Computed values

Compound & Case & Functional & Remark & Result \\
\hline
reaction Al(iPr-amd)* → Al* + iPr-amd* on Al/Cu-terminated θ-CuAl2(101) & iPr-amd: N,N'-diisopropylacetamidinate & r2SCAN+rVV10//rev-vdW-DF2 & this method puts whole depositions too far uphill & reaction energy E$_{rxn}$, non-interacting separate adsorbates 0.01 eV \\
otherwise bare InAs(110) & reaction C2H5* + H* → C2H6(g) (recombinative desorption) at two top atoms that face each other across a trough (In-C2H5 and As-H), 1.57 nm² surface cell & HSE06-D3(BJ)//r2SCAN+rVV10 & not checked against measurements & E$_{rxn}$ to fully separated products -0.76 eV; E$_{rxn}$, adsorbed final state, no desorption -1.09 eV; product desorption energy 0.33 eV \\
H/Ge(111) at a coverage of one H on every top-layer Ge atom & etch step (*Ge)GeH(OH)2 → *GeH + Ge(OH)2(g) (Ge(OH)2 leaving), 1.25 nm² surface cell & HSE06-D3(BJ)//r2SCAN+rVV10 with a ωB97M-V cluster correction & r2SCAN+rVV10 missed its lab check on desorption & energy change on reaction to the separated products 0.80 eV; desorption energy of the gas-phase product 0.24 eV \\
the reaction SiH3CH3* → CH3* + SiH3* on Co/Si-terminated CoSi(100) precovered with 13.7 Si per nm² & 1.17 nm² cell & RPBE//rev-vdW-DF2 & not checked against measurements & reaction energy E$_{rxn}$, non-interacting separate adsorbates -1.31 eV \\
reaction Rh(acac)(cod)* + H* → Rh(cod)* + Hacac* on Rh(100) & Hacac: acetylacetone (enol), acac: acetylacetonate, cod: 1,5-cyclooctadiene & r2SCAN+rVV10//rev-vdW-DF2 & this method puts whole depositions too far uphill & reaction energy E$_{rxn}$, non-interacting separate adsorbates -0.14 eV \\
elementary step SiH$_3$SiHSiH$_3$* → SiH$_3$SiH* + SiH$_3$* over (Ni,Si)-terminated NiSi(010) indexed with b < a < c & - & r2SCAN+rVV10//rev-vdW-DF2 & not checked against measurements; the surface itself rearranges; an adsorbate has partly split; a pose with a barely broken bond is lower & reaction energy E$_{rxn}$, non-interacting separate adsorbates -0.55 eV \\
elementary step Si$_2$H$_6$(ads) + Cl(ads) → SiH$_3$SiH$_2$(ads) + HCl(ads) on tetragonal MoSi$_2$(112) (Si termination) precovered with 4.8 Cl nm⁻² & surface cell area 1.24 nm² & optB88-vdW//rev-vdW-DF2 & not checked against measurements; the surface itself rearranges; the layer rearranges into a higher form than its reference, and a lower one may exist & reaction energy E$_{rxn}$, non-interacting separate adsorbates 0.60 eV \\
the reaction Ir(C2H4)(Cp)* → Ir(C2H4)* + (Cp)* on Ir(100) & - & RPBE//rev-vdW-DF2 & this method puts whole depositions too far uphill; an adsorbate's ring lies on the surface, and has nearly left its metal & reaction energy E$_{rxn}$, non-interacting separate adsorbates -0.89 eV \\
Si(111):H with one H per top Si & etch step (*Si)SiF3 + F(g) → *Si• + SiF4(g) (F• breaking the last Si-Si back bond), 1.15 nm² surface cell & r2SCAN+rVV10 & not checked against measurements; its electronic state is in doubt & reaction energy from the separated reactants to the adsorbed products, before desorption -3.99 eV; E$_{des}$ of the gaseous product 0.22 eV \\
α-cristobalite SiO$_2$(101) at a hydroxyl coverage of 4.9 nm⁻² (one OH per silanol Si) & reaction Ga-O-H* + Zr(NMe2)4 → Ga-O-Zr(NMe2)3* + HNMe2 (next cycle's ligand exchange; following O-H* + GaMe3 → O-GaMe2* + CH4 and then O-GaMe2* + H2O → O-GaMe(OH)* + CH4 and then O-GaMe(OH)* + H2O → O-Ga(OH)2* + CH4; the grafted Ga is bonded to one O and one OH of the surface), 1.63 nm² supercell & RPBE//r2SCAN+rVV10 & not checked against measurements; other bonds change too; the starting surface has a lower form & reaction energy with reactants and products at infinite separation -0.39 eV; reaction energy from isolated reactants to adsorbed products (before desorption) -1.20 eV; gaseous product desorption energy 0.82 eV \\
reaction MoCp(CO)(NO)* → MoCp(NO)* + CO* on Mo(111) & - & r2SCAN+rVV10//rev-vdW-DF2 & this method puts whole depositions too far uphill & reaction energy E$_{rxn}$, non-interacting separate adsorbates 0.11 eV \\
the reaction HCOOH* → CHOH* + O* on Ru(0001) precovered with 1.9 chd per nm² & 1.59 nm² cell, chd: 1,3-cyclohexadiene & optB88-vdW//rev-vdW-DF2 & not checked against measurements; an adsorbed state may be short-lived & reaction energy E$_{rxn}$, non-interacting separate adsorbates -0.57 eV \\